| compound | theory | remark | result |
|---|---|---|---|
| the Σ37 (743)[-111] symmetric tilt grain boundary in fcc Al | PBEsol + Landauer transport | the same calculation in r2SCAN missed its lab check | specific resistance 0.311 fΩ m²; mean electron reflection probability 31.7 %; Landauer conductance per area 1.018 ×10¹⁵ S/m² |
| asymmetric 22.6° grain boundary (13 -11 3)/(7 13 -9) (Σ13) in fcc Ir | PBEsol + Landauer transport | the same calculation in r2SCAN missed its lab check | specific resistance 0.539 fΩ m²; mean electron reflection probability (incident from the (13 -11 3) grain) 52.4 %; mean electron reflection probability (incident from the (7 13 -9) grain) 51.3 %; Landauer conductance per area 0.9618 ×10¹⁵ S/m² |
| the Σ57 (445)[1-10] symmetric tilt grain boundary in fcc Rh | LAK + Landauer transport | the same calculation in r2SCAN missed its lab check | specific resistance 0.226 fΩ m²; mean electron reflection probability 33.6 %; Landauer conductance per area 1.490 ×10¹⁵ S/m² |